First-principles data

CdSc₂O₄(101) slab in No. 62 by r2SCAN → surface energy 1.3 J/m²
CaCr₂VO₆ in No. 36, temperature: 300 by Boltzmann equation in PET-OMat, on a structure that the potential relaxed and DFT didn't → mean lattice thermal conductivity at 300 K by the Boltzmann equation in a learned potential 6.82 W/(m K), lattice thermal conductivity in its best direction at 300 K by the Boltzmann equation in a learned potential 8.84 W/(m K), lattice thermal conductivity in its worst direction at 300 K by the Boltzmann equation in a learned potential 2.81 W/(m K), ratio of the best direction's lattice thermal conductivity to the worst's at 300 K by the Boltzmann equation in a learned potential 3.15, mean lattice thermal conductivity with one isotope of each element at 300 K by the Boltzmann equation in a learned potential 6.87 W/(m K), mean width of the phonons, as a share of their frequency, at 300 K by the Boltzmann equation in a learned potential 1.65 %
AgCuSc₂Te₄ in No. 160, temperature: 900, bands: hse06, carriers: electrons, doping: 19 by perturbation theory (r2SCAN) → electronic permittivity, as AMSET was given it 12.0
Mn₄Al₃Si₅ in No. 99, double counting: fixed, bands: r2scan, kelvin: 600 by r2SCAN+DMFT at 600 K with a fixed double counting → resistivity's change with a tenth of the assumed scattering rate 56 %
rock-salt InP, spin-orbit: if heavy by anisotropic Eliashberg theory in r2SCAN → superconducting temperature by anisotropic Eliashberg theory in r2SCAN, with any correction for spin-orbit coupling 14.0 K
CaNbO2N in Pmc21 by G₀W₀@r2SCAN (with r2SCAN's spin-orbit coupling added) → computed least direct gap by G0W0 with spin-orbit coupling 2.97 eV, computed excess of the least direct gap over the band gap by G0W0 with spin-orbit coupling 0.00 eV
NiRu₃Al₄ in No. 123 by LDA → energy of formation -0.7 eV per atom
SbNOF₆ in No. 1 by the Bethe-Salpeter equation for an X-ray absorption spectrum (on r2SCAN's bands) → cross-section at the first peak of the O K edge by the Bethe-Salpeter equation 9.68 Mb